## bare TiN(100), reaction Ru(cymene)(chd) → Ru(chd)* + cymene* (Ru(cymene)(chd) = (1,3-cyclohexadiene)(p-cymene)ruthenium) at a full inhibitor layer of butanethiol (bound by BuSH → C4H9S* + ½ H2; 5.6 per nm²), less one molecule per cell,, 1.78 nm² cell
rev-vdW-DF2//r²SCAN+rVV10 results
remark: not checked against measurements; a surface atom is drawn up, over an unknown barrier; from a constrained structure, not a true saddle; its electronic state is in doubt; the reference layer relaxed to a lower form
ΔE‡ relative to the separated reactants: 6.51 eV
E_a from the adsorbed state: 7.12 eV
ΔE_TS = E_TS(with inhibitor) − E_TS(without inhibitor), best site on each surface: 6.49 eV

## hydroxylated monoclinic ZrO2(-111), with 4.5 bridging OH per nm², reaction [C4H10O3P]H* + Hf(NMe2)4 → [C4H10O3P]Hf(NMe2)3* + HNMe2 (Hf(NMe2)4 = tetrakis(dimethylamido)hafnium) at a full inhibitor layer of butylphosphonic acid (bound by BuPO3H2 + OH* → PC4H10O3* + H2O; 4.5 per nm²), less one molecule per cell,, 1.33 nm² cell
HSE06-D3(BJ)//r²SCAN+rVV10 results
remark: not checked against measurements; the reference layer relaxed to a lower form; the top may be a constrained point on the way into the layer
ΔE‡ relative to the separated reactants: -0.65 eV
E_a from the adsorbed state: 0.25 eV

## Cu (111), bare, reaction NiCp2 → C10H9Ni* + H* (by C-H scission; NiCp2 = bis(cyclopentadienyl)nickel) at a full inhibitor layer of aniline (bound by aniline → C6H6N* + ½ H2; 5.4 per nm²), surface cell area 1.48 nm²
r²SCAN+rVV10 results
remark: not checked against measurements; a surface atom is drawn up, over an unknown barrier; from a constrained structure, not a true saddle; its electronic state is in doubt
ΔE‡ relative to the separated reactants: 2.63 eV
E_a from the adsorbed state: 3.04 eV
ΔE_TS = E_TS(with inhibitor) − E_TS(without inhibitor), best site on each surface: 2.62 eV

## Mo (110), bare, reaction MoO2Cl2 → MoO2Cl* + Cl* at a full inhibitor layer of butyltrihydroxysilane (bound by Si(nBu)(OH)3 → SiC4H11O3* + ½ H2; 5.2 per nm²), surface cell area 1.54 nm²
optB88-vdW//r²SCAN+rVV10 results
remark: not checked against measurements; the inhibitors move aside, over an unknown barrier; the reference layer relaxed to a lower form; the top may be a constrained point on the way into the layer
ΔE‡ relative to the separated reactants: 1.36 eV

## Ru (0001), bare, reaction Ru(EtCp)2 → C14H17Ru* + H* (by C-H scission; Ru(EtCp)2 = bis(ethylcyclopentadienyl)ruthenium) at a full inhibitor layer of p-toluidine (bound by toluidine → C7H8N* + ½ H2; 1.9 per nm²), surface cell area 1.57 nm²
r²SCAN+rVV10 results
remark: not checked against measurements
ΔE‡ relative to the separated reactants: 0.80 eV
E_a from the adsorbed state: 1.68 eV
ΔE_TS = E_TS(with inhibitor) − E_TS(without inhibitor), best site on each surface: 3.09 eV
energy of the adsorbed products relative to the separated reactants: 0.22 eV

## bare amorphous HfO2, reaction Hf(NMe2)4 → Hf(NMe2)3* + NMe2* (Hf(NMe2)4 = tetrakis(dimethylamido)hafnium) at a full inhibitor layer of aniline (bound by aniline → C6H6N* + H*; 1.7 per nm²), less one molecule per cell,, 1.19 nm² cell
optB88-vdW//r²SCAN+rVV10 results
remark: not checked against measurements; from a constrained structure, not a true saddle; one patch of a glass that a learned potential made; the constraint may raise the top; the reference layer relaxed to a lower form
ΔE‡ relative to the separated reactants: -2.13 eV
E_a from the adsorbed state: 0.86 eV
ΔE_TS = E_TS(with inhibitor) − E_TS(without inhibitor), best site on each surface: 1.21 eV

## W (110), bare, reaction [C2H5O]* + HfCl4 → Cl* + [C2H5O]HfCl3 at a full inhibitor layer of (3-aminopropyl)triethoxysilane (bound by APTES → SiC7H18NO2* + C2H5O*; 1.3 per nm²), surface cell area 1.48 nm²
rev-vdW-DF2//r²SCAN+rVV10 results
remark: not checked against measurements; the reference layer relaxed to a lower form
ΔE‡ relative to the separated reactants: 0.56 eV
E_a from the adsorbed state: 1.01 eV
ΔE, separated reactants → separated products: -0.39 eV

## a-SiO₂ with an OH site density of 4.1 sites/nm², reaction RuCpEt(CO)2 → Ru(C5H5)Et(CO)* + CO (RuCpEt(CO)2 = dicarbonyl(cyclopentadienyl)(ethyl)ruthenium) at a full inhibitor layer of acetic acid (bound by AcOH + OH* → C2H3O2* + H2O; 3.4 per nm²), less one molecule per cell,, surface cell area 1.45 nm²
HSE06-D3(BJ)//r²SCAN+rVV10 results
remark: not checked against measurements; an unconfirmed saddle; one patch of a glass that a learned potential made; the slab has a lower form
ΔE‡ relative to the separated reactants: 1.60 eV
E_a from the adsorbed state: 2.34 eV
ΔE_TS = E_TS(with inhibitor) − E_TS(without inhibitor), best site on each surface: 0.30 eV

## OH-terminated a-MoO₃ (4.1 OH/nm²) as a model for molybdenum native oxide, reaction O-H* + Ru(EtCp)2 → O-Ru(EtCp)* + EtCpH (Ru(EtCp)2 = bis(ethylcyclopentadienyl)ruthenium) at a full inhibitor layer of (dimethylamino)trimethylsilane (bound by SiMe3(NMe2) + H* → SiC3H9* + C2H7N; 2.7 per nm²), less one molecule per cell,, surface cell area 1.46 nm²
optB88-vdW//r²SCAN+rVV10 results
remark: not checked against measurements; a lower path may exist; from a constrained structure, not a true saddle; one patch of a glass that a learned potential made
ΔE‡ relative to the separated reactants: 0.78 eV
E_a from the adsorbed state: 2.30 eV
ΔE_TS = E_TS(with inhibitor) − E_TS(without inhibitor), best site on each surface: 1.15 eV

## rutile SnO₂(110) terminated by 4.7 terminal and 4.7 bridging OH groups per nm², reaction O-H* + MoCl5 → O-MoCl4* + HCl at a full inhibitor layer of (dimethylamino)trimethylsilane (bound by SiMe3(NMe2) + H* → SiC3H9* + C2H7N; 2.3 per nm²), surface cell area 1.29 nm²
optB88-vdW//r²SCAN+rVV10 results
remark: not checked against measurements; a higher saddle may lie on the way; from a constrained structure, not a true saddle; sensitive to the slab's thickness
ΔE‡ relative to the separated reactants: 1.62 eV
E_a from the adsorbed state: 2.12 eV
ΔE_TS = E_TS(with inhibitor) − E_TS(without inhibitor), best site on each surface: 2.77 eV

## OH-terminated wurtzite ZnO(0001) with a bridging hydroxyl density of 5.6 nm⁻², reaction O-[C3H9Si]* + Ru(EtCp)2 → O-Ru(EtCp)* + [C3H9Si]EtCp (Ru(EtCp)2 = bis(ethylcyclopentadienyl)ruthenium) at a full inhibitor layer of (dimethylamino)trimethylsilane (bound by SiMe3(NMe2) + H* → SiC3H9* + C2H7N; 2.8 per nm²), less one molecule per cell,, surface cell area 1.44 nm²
optB88-vdW//r²SCAN+rVV10 results
remark: not checked against measurements; from a constrained structure, not a true saddle; the polar slab has an unscreened field
ΔE‡ relative to the separated reactants: 3.72 eV
E_a from the adsorbed state: 4.93 eV

## (0001) surface of wurtzite CoO bearing 5.7 bridging OH groups per square nanometre, representing cobalt native oxide, reaction HfCl4 → HfCl3* + Cl* at a full inhibitor layer of butylphosphonic acid (bound by BuPO3H2 → PC4H10O3* + H*; 2.8 per nm²), surface cell area 1.40 nm²
rev-vdW-DF2//r²SCAN+rVV10 results
remark: not checked against measurements; a higher saddle may lie on the way; from a constrained structure, not a true saddle; this method nearly closes the oxide's gap
ΔE‡ relative to the separated reactants: -0.82 eV
E_a from the adsorbed state: 0.49 eV
ΔE_TS = E_TS(with inhibitor) − E_TS(without inhibitor), best site on each surface: 1.52 eV

## a-Al₂O₃ with an OH site density of 7.2 sites/nm², reaction [C7H5O2]* + MoCl5 → Cl* + [C7H5O2]MoCl4* at a full inhibitor layer of benzoic acid (bound by PhCOOH + OH* → C7H5O2* + H2O; 4.5 per nm²), less one molecule per cell,, surface cell area 1.11 nm²
r²SCAN+rVV10 results
remark: not checked against measurements; from a constrained structure, not a true saddle; one patch of a glass that a learned potential made; the slab has a lower form
ΔE‡ relative to the separated reactants: 1.38 eV
E_a from the adsorbed state: 2.14 eV

## disordered RuO2 layer on Ru(0001), with 3.8 OH per nm² (a model of ruthenium's native oxide), reaction Mo(NtBu)2(NMe2)2 → C12H29MoN4* + H* (by C-H scission; Mo(NtBu)2(NMe2)2 = bis(tert-butylimido)bis(dimethylamido)molybdenum), 1.57 nm² cell
RPBE//r²SCAN+rVV10 results
remark: r2SCAN+rVV10 missed its lab check on barriers; its electronic state is in doubt; one patch of a glass that a learned potential made
ΔE‡ relative to the separated reactants: 1.82 eV

## GaN(0001) with 0.75 ML OH + 0.25 ML H₂O on the surface Ga atoms, reaction MoCl5 → MoCl5* (in which the surface's O-H bond parts), surface cell area 1.05 nm²
r²SCAN+rVV10 results
remark: this method missed its lab check on barriers; from a constrained structure, not a true saddle; the polar slab has an unscreened field; the slab has a lower form
ΔE‡ relative to the separated reactants: -0.48 eV

## Rh (111), bare, reaction Hf(NMe2)4 → C8H23HfN4* + H* (by C-H scission; Hf(NMe2)4 = tetrakis(dimethylamido)hafnium) at a full inhibitor layer of aniline (bound by aniline → C6H6N* + ½ H2; 3.0 per nm²), less one molecule per cell,, surface cell area 0.99 nm²
rev-vdW-DF2//r²SCAN+rVV10 results
remark: not checked against measurements; its electronic state is in doubt; r2SCAN+rVV10's magnetism here may be an artefact
ΔE‡ relative to the separated reactants: -0.81 eV
E_a from the adsorbed state: 0.33 eV
ΔE_TS = E_TS(with inhibitor) − E_TS(without inhibitor), best site on each surface: 2.04 eV
energy of the adsorbed products relative to the separated reactants: -1.36 eV

## Ir (111), bare, reaction Ru(EtCp)2 → Ru(EtCp)* + EtCp* (Ru(EtCp)2 = bis(ethylcyclopentadienyl)ruthenium) at a full inhibitor layer of aniline (bound by aniline → aniline*; 1.3 per nm²), surface cell area 1.59 nm²
rev-vdW-DF2//r²SCAN+rVV10 results
remark: not checked against measurements; from a constrained structure, not a true saddle; the top may be a constrained point on the way into the layer
ΔE‡ relative to the separated reactants: -0.29 eV
ΔE_TS = E_TS(with inhibitor) − E_TS(without inhibitor), best site on each surface: 1.63 eV

## Si0.5Ge0.5(100), with OH on each dimer's Si and H on its Ge, on alternate sides of the row, reaction MoO2Cl2 → MoO2Cl* + Cl* (opening one of the surface's Si-Ge bonds), 1.22 nm² cell
rev-vdW-DF2//r²SCAN+rVV10 results
remark: r2SCAN+rVV10 missed its lab check on barriers; one random arrangement of the alloy; other bonds change too
ΔE‡ relative to the separated reactants: -0.08 eV
largest barrier from any local minimum along the path: 1.10 eV